Computed values

compound; symmetry; system; theory; remark; result
rutile SnO2; P42/mnm; F migration by the interstitial mechanism, path: the lowest for long-range travel along one line, charge -1; PBEsol; not checked against measurements; "activation barrier for hopping 0.11 eV; migration volume (positive if pressure raises the barrier) 0.7 Å^3; slope of migration energy vs. tensile biaxial strain in the (001) plane -8 meV/%; min. dE_m/dε over orientations (uniaxial stress ∥ [100], tensile ε > 0) -38 meV/%; upper limit over orientations of the slope of hopping barrier versus tensile strain, uniaxial loading along [100] 35 meV/%"
β-Ga2O3; -; migration of the beryllium interstitial, path: the lowest for long-range travel along one line, charge +2; r²SCAN; not checked against measurements; "activation barrier for hopping 0.87 eV; migration volume (positive if pressure raises the barrier) 1.8 Å^3; slope of migration energy vs. tensile biaxial strain in the (001) plane -68 meV/%; strain coefficient of the migration energy under uniaxial tension along [100] -1 meV/%"
diffusion of the interstitial H along the Σ5 (310)[001] symmetric tilt grain boundary in diamond-cubic Si; -; in the -1 charge state; r²SCAN; "not checked against measurements; no finite-size charge correction"; "Em along [001] 0.52 eV; Em along [1-30] 0.88 eV; lowest-direction migration energy relative to bulk 0.11 eV"
Al3Ti; I4/mmm; zinc diffusion by exchange with a vacancy, occupying the Al lattice site, associated with a missing Al atom; PBEsol on r2SCAN geometries; "not checked against measurements; an upper bound; activation energies built on it missed their lab check"; "activation energy for migration within the (001) plane 1.00 eV; upper-bound activation energy for migration in three dimensions 1.44 eV; highest transition-state energy among the impurity hops, referenced to the ground-state impurity–vacancy complex 1.00 eV"
diffusion of the Ru vacancy in bulk CsCl-type RuAl; -; -; PBEsol; not checked against measurements; barrier to migration 2.19 eV
NiSi; Pnma; palladium diffusion by exchange with a vacancy, replacing silicon, paired with a silicon vacancy, b the shortest and c the longest axis; RPBE on r2SCAN geometries; "not checked against measurements; an upper bound; activation energies built on it missed their lab check"; "Em along [010] 1.17 eV; upper-bound activation energy for migration in three dimensions 1.35 eV; highest transition-state energy among the impurity hops, referenced to the ground-state impurity–vacancy complex 0.38 eV"
Al3Ni5; Cmmm; Al_Ni-V_Ni pair, a < b setting; r²SCAN; this method missed its lab check on diffusion in compounds; "c-axis migration barrier 2.02 eV; c-axis diffusion activation energy Q, E_f + Em, stoichiometric composition at 300 °C 3.46 eV; activation energy for c-axis migration, measured from the lowest-lying metastable configuration on the path 1.96 eV"
Al vacancy on Al-terminated A15 Mo3Al(110); -; most stable bulk-truncated termination; RPBE; "the same calculation in r2SCAN missed its lab check on pure metals' adatoms; uses lower magnetic states in which it wasn't relaxed; this ideal face wouldn't be stable in equilibrium"; "migration barrier parallel to [001] 1.94 eV; Ea of diffusion ∥ [001], formation energy included, stoichiometric crystal at 300 °C 3.18 eV; energy barrier to migration at right angles to [001] 1.98 eV; Ea of diffusion ⊥ [001], formation energy included, stoichiometric crystal at 300 °C 3.23 eV"
Ti2N; P42/mnm; migration of the tungsten interstitial; optB86b-vdW on r2SCAN geometries; not checked against measurements; "Em along [110] 0.75 eV; migration energy for three-dimensional diffusion 0.88 eV; transition-state solution energy of W, highest saddle, vs. elemental bulk W 6.66 eV; energy of the true interstitial relative to the lowest-energy configuration, in which it occupies a host site 0.54 eV; Em for the direct interstitial mechanism, solute never residing on a host site 0.34 eV"
silicon adatom on the mixed calcium–silicon termination of CrB-type CaSi(001); -; ideal bulk-truncated surface; PBEsol; "the same calculation in r2SCAN missed its lab check on pure metals' adatoms; this ideal face wouldn't be stable in equilibrium"; migration barrier parallel to [100] 1.37 eV
zinc-blende SiGe; -; migration of the zinc interstitial, an ordered alloy, path: the lowest for long-range travel, charge 0; PBEsol; not checked against measurements; "activation barrier for hopping 0.98 eV; migration volume (positive if pressure raises the barrier) 2.0 Å^3; slope of migration energy vs. tensile biaxial strain in the (001) plane -13 meV/%; min. dE_m/dε over orientations (uniaxial stress ∥ [110], tensile ε > 0) -54 meV/%; upper limit over orientations of the slope of hopping barrier versus tensile strain, uniaxial loading along [110] 42 meV/%"
Rh; Fm-3m; lanthanum diffusion by exchange with a vacancy, occupying the Rh lattice site, associated with a missing Rh atom; optB86b-vdW on r2SCAN geometries; not checked against measurements; "migration energy for three-dimensional diffusion 2.01 eV; highest transition-state energy among the impurity hops, referenced to the ground-state impurity–vacancy complex 2.01 eV; solute–vacancy binding energy (positive = attractive) 1.15 eV"
the Si adatom on Rh/Si-terminated MnP-type RhSi(010); -; ideal cut; r²SCAN; this method missed its lab check on pure metals' adatoms; "migration barrier parallel to [100] 1.03 eV; Ea of diffusion ∥ [100], formation energy included, stoichiometric crystal at 300 °C 1.38 eV; energy barrier to migration at right angles to [100] 1.17 eV; Ea of diffusion ⊥ [100], formation energy included, stoichiometric crystal at 300 °C 1.52 eV"
HfAl3; I4/mmm; vacancy on the hafnium sublattice (VHf), Al3Ti-type structure; r²SCAN; this method missed its lab check on diffusion in compounds; "migration barrier in the basal plane 2.95 eV; activation energy for diffusion in the basal plane (formation + migration), stoichiometric crystal at 300 °C 5.14 eV"
HfO2; Pca21; migration of the manganese interstitial, path: the lowest for long-range travel along one line, charge +3; HSE06; "depends on the cell's size; not checked against measurements"; "activation barrier for hopping 2.49 eV; migration volume (positive if pressure raises the barrier) 5.3 Å^3"
AlTa2C; P63/mmc; aluminum diffusion via vacancies, matrix self-diffusion; optB86b-vdW on r2SCAN geometries; "not checked against measurements; activation energies built on it missed their lab check"; activation energy for migration within the (001) plane 0.65 eV
HfSi2; Cmcm; vacancy on the hafnium sublattice (VHf); RPBE; "the same calculation in r2SCAN missed its lab check on diffusion in compounds; a lower path may exist"; "a-axis diffusion barrier 5.33 eV; diffusion activation energy Q along the a axis, defect formation plus migration, stoichiometric composition at 300 °C 5.89 eV; migration energy along the b axis 5.88 eV; activation energy for diffusion along b (formation + migration), stoichiometric crystal at 300 °C 6.45 eV; c-axis migration barrier 5.12 eV; c-axis diffusion activation energy Q, E_f + Em, stoichiometric composition at 300 °C 5.69 eV"
the Al adatom on Al/Cu-terminated C2/m CuAl(20-1); -; ideal cut, cell with β = 125°; r²SCAN; "this method missed its lab check on pure metals' adatoms; another, rearranged cut of this plane is lower; this ideal face wouldn't be stable in equilibrium"; "migration barrier parallel to [0-10] 0.73 eV; energy barrier to migration at right angles to [0-10] 1.36 eV"
ruthenium adatom on the mixed aluminum–ruthenium termination of Os2Al3-type Ru2Al3(103); -; most stable bulk-truncated termination; PBEsol; "the same calculation in r2SCAN missed its lab check on pure metals' adatoms; uses lower magnetic states in which it wasn't relaxed"; "migration barrier parallel to [010] 1.36 eV; Ea of diffusion ∥ [010], formation energy included, stoichiometric crystal at 300 °C 2.44 eV"
diffusion of the Al vacancy in bulk CsCl-type NiAl; -; -; RPBE; not checked against measurements; barrier to migration 1.65 eV
m-ZrO2; -; migration of the copper interstitial, path: the lowest for long-range travel within one plane, charge +1; PBEsol; not checked against measurements; "activation barrier for hopping 1.73 eV; migration volume (positive if pressure raises the barrier) 6.6 Å^3; slope of migration energy vs. tensile biaxial strain in the (001) plane -100 meV/%; strain coefficient of the migration energy under uniaxial tension along [100] -26 meV/%"
fcc Ni; -; diffusion of the Al_{Ni}-V_{Ni} complex, path: the lowest for long-range travel; RPBE; -; activation barrier for hopping 1.08 eV
diamond (C); -; diffusion of the N_{C}-V_{C} complex, path: the lowest for long-range travel, charge 0; HSE06; -; activation barrier for hopping 5.68 eV
4H-SiC; P63mc; Na migration by the interstitial mechanism, path: the lowest for long-range travel within one plane, charge +1; HSE06; not checked against measurements; "activation barrier for hopping 2.89 eV; migration volume (positive if pressure raises the barrier) 3.4 Å^3; slope of migration energy vs. tensile biaxial strain in the (001) plane 110 meV/%; min. dE_m/dε over orientations (uniaxial stress ∥ [100], tensile ε > 0) 31 meV/%; upper limit over orientations of the slope of hopping barrier versus tensile strain, uniaxial loading along [100] 55 meV/%"
WSi2; I4/mmm; migration of the ruthenium interstitial; r²SCAN; not checked against measurements; "activation energy for migration within the (001) plane 2.77 eV; migration energy for three-dimensional diffusion 3.18 eV"
HfN; Fm-3m; Au migration by the vacancy mechanism, on N's site, paired with a vacancy of N; PBEsol on r2SCAN geometries; "not checked against measurements; activation energies built on it missed their lab check"; "migration energy for three-dimensional diffusion 3.50 eV; highest transition-state energy among the impurity hops, referenced to the ground-state impurity–vacancy complex 3.42 eV"
Al2Sc; Fd-3m; Al on Sc's site paired with one Sc vacancy; RPBE; the same calculation in r2SCAN missed its lab check on diffusion in compounds; "activation barrier for hopping 1.03 eV; activation enthalpy of diffusion, ΔHf + ΔHm, at stoichiometry and 300 °C 4.31 eV"
CuAl2; I4/mcm; Ta migration by the vacancy mechanism, on Al's site, paired with a vacancy of Al; RPBE on r2SCAN geometries; "not checked against measurements; activation energies built on it missed their lab check"; "activation energy for migration within the (110) plane 1.34 eV; upper-bound activation energy for migration in three dimensions 2.76 eV; highest transition-state energy among the impurity hops, referenced to the ground-state impurity–vacancy complex 1.34 eV"
diffusion of the Co self-interstitial along the coincidence interface of B20 CoSi(001) with N-terminated TiN(111); -; matched at 6:15 surface cells, rotated by 0°, TiN strained by 1.5% and -2.4%; PBEsol; "the same calculation in r2SCAN missed its lab check; an idealized interface; a path might leave an antisite behind; not relaxed in its magnetic state; may depend on the cell's width; the interface was relaxed in a higher electronic state"; "Em along [100] 2.45 eV; Em along [010] 2.45 eV; lowest-direction migration energy relative to bulk 1.16 eV; migration barrier in the easiest direction minus the bulk's, plus the segregation energy -3.83 eV"
theta-TaN; -; diffusion of the Ge_{Ta}-V_{Ta} complex, path: the lowest for long-range travel within one plane; RPBE; not checked against measurements; activation barrier for hopping 2.69 eV
NbSi2; P6222; vacancy on the niobium sublattice (VNb); PBEsol; "the same calculation in r2SCAN missed its lab check on diffusion in compounds; a lower path may exist"; "migration barrier in the basal plane 4.79 eV; activation energy for diffusion in the basal plane (formation + migration), stoichiometric crystal at 300 °C 7.29 eV; c-axis migration barrier 4.79 eV; c-axis diffusion activation energy Q, E_f + Em, stoichiometric composition at 300 °C 7.29 eV"
Ta2C; P-3m1; copper diffusion by exchange with a vacancy, occupying the Ta lattice site, associated with a missing Ta atom; RPBE on r2SCAN geometries; "not checked against measurements; activation energies built on it missed their lab check"; "activation energy for migration within the (001) plane 3.10 eV; upper-bound activation energy for migration in three dimensions 3.39 eV; highest transition-state energy among the impurity hops, referenced to the ground-state impurity–vacancy complex 2.96 eV"